## Al2 Ga2 S1 Se3 in P3m1, at 4 GPa
PBEsol+D3 results
average volume per atom: 21.5 Å^3/atom